Computed values

Calculations on AgAl (C2/m) with vdW-DF-C09 yield an electronic DOS in a window of about ±0.2 eV centered on the Fermi energy of 0.271 states/eV per atom.

Calculations on Pb₇Ga₂ (P-31m) with vdW-DF-cx yield an electronic DOS in a window of about ±0.4 eV centered on the Fermi energy of 0.482 states/eV per atom.

Calculations on the (001) facet of KZrF₅ (Immm) (9.1 Å thick film) with HSE06 yield a theoretical min. direct gap of 8.298 eV.

With mBEEF, we obtain for the (100) surface of CeAu4Zn2 (I4/mmm) (6.9 Å film) a work function of 4.60 eV.

Calculations on the (101) facet of Sc₅PtAu₄ (P4/mmm) (9.9 Å thick film) with PBEsol yield a γ_surf of 1.62 J/m².

Calculations on a freestanding sheet of WMoSSe₃ (P2/m) (thickness 1 layer) with HSE06+BSE yield an electron–hole binding energy of the lowest direct excitonic state of 0.508 eV and an E_X (lowest bright state) of 1.568 eV.

With SCAN+rVV10, we obtain for the (10-10) surface of Ba2Pt2Al (R-3m) (7.5 Å film) a work function of 2.91 eV.

With PBEsol, we obtain for a (0001) slab of Mn₂Ga₂Si (roughly 10 angstroms thick, using the ordered phase's crystallographic axes, outermost gallium atoms replaced by indium) a theoretical electronic band gap of 0.00 eV.

With rev-vdW-DF2, we obtain for a tantalum atom occupying a zirconium lattice site in ZrPt₂Se₆ (P-3m1) (1/4 substitution) an electronic DOS in a window of about ±0.4 eV centered on the Fermi energy of 0.267 states/eV per atom.

Calculations on Ga₂B₃P₅ (Cm) with HSE06 yield a photon energy at which the absorption coefficient reaches 10 μm⁻¹ of 3.709 eV, a reflectivity R(λ = 589 nm) of 27.60 %, an index of refraction n for 589 nm light of 3.214, an imaginary refractive index (589 nm) of 0.010, an index of refraction n for 193 nm light of 3.143 and an imaginary refractive index (193 nm) of 3.408.

With PET-OMat-S (machine-learned potential), we obtain for VNi₄Al (C2/m) a polycrystalline shear modulus in the Voigt-Reuss-Hill approximation of 73.33 GPa, a Hill-averaged Young's modulus of 194.3 GPa, a ν_H of 0.325, an aggregate compressional wave velocity V_P of 6.130 km/s, a polycrystalline shear wave velocity of 3.122 km/s and a Debye characteristic temperature from elastic data of 461.4 K.

With PET-OMAD-S (machine-learned potential), we obtain for the (100) facet of Ca₂CdBi₂ (Cmc2₁) (4.7 Å thick film) a γ_surf of 0.66 J/m².

Calculations on PdAu₃In₃Sn₃ (P3m1) with PET-OMat-S (machine-learned potential) (remark: without LO-TO splitting) yield a highest optical phonon frequency at Γ of 155 cm⁻¹.

With r2SCAN, we obtain for Y3Sn2Ge2 (Cmcm) an atomic volume of 24.6 A^3/atom.

Calculations on Ni₄Au₂Cu₂Ag (Cm) with MACE-MPA-0 (machine-learned potential) yield a bulk modulus K of 143 GPa.

With vdW-DF-C09, we obtain for the (11-20) facet of CoCuAl₅ (R3m) (7.0 Å thick film) a magnetization M of 0.15 Bohr magnetons per atom.

With r2SCAN, we obtain for V substituting for Zr in Zr2Si (I4/mcm) (1 in 16) a lattice parameter a of 6.572 Å, a c of 5.279 Å, an average distance from the dopant site to its 15 nearest neighbors of 3.157 Å and a volumetric strain based on volume per atom of -2.064 %.

With TASK, we obtain for a nitrogen atom occupying an oxygen lattice site (site 2 of 9) in US₂O₉ (P-1) (N doping level: 2.78%) a total spin magnetic moment of the cell of 0.990 μB and a largest single-site spin moment (m_max) of 0.566 μB.

With PBEsol, we obtain for the (11-20) facet of NiSnBi (R-3m) (6.4 Å thick film) (remark: doubtful) an electronic DOS in a window of about ±0.2 eV centered on the Fermi energy of 0.712 states/eV per atom.

Calculations on the (010) facet of Pd₅Al₆ (C2/m) (12.6 Å thick film) with HSE06 yield a theoretical electronic band gap of 0.00 eV.

Calculations on a hydrogen atom occupying an oxygen lattice site (site 5 of 5) in monoclinic Y₂O₃ (1/18 substitution) with r2SCAN yield a total spin magnetic moment of the cell of 1 μB and a largest single-site spin moment (m_max) of 0.039 μB.

With PBEsol, we obtain for In₄AlAs₂Sb₃ (Imm2) a polycrystalline shear modulus in the Voigt-Reuss-Hill approximation of 23.75 GPa, a Hill-averaged Young's modulus of 61.40 GPa, a ν_H of 0.292, an empirical Vickers hardness estimate of 3.587 GPa, an aggregate compressional wave velocity V_P of 3.874 km/s and a polycrystalline shear wave velocity of 2.098 km/s.

With r2SCAN+rVV10, we obtain for a silicon atom occupying an aluminum lattice site (5-fold site) in La₂Ag₂Al₃ (C2/m) (1/12 substitution) a substitution energy E_sub of -0.24 eV.

With PBEsol, we obtain for the (010) facet of CdZn₂S₃ (Cc) (11.7 Å thick film) an E_vac − E_VBM of 5.97 eV.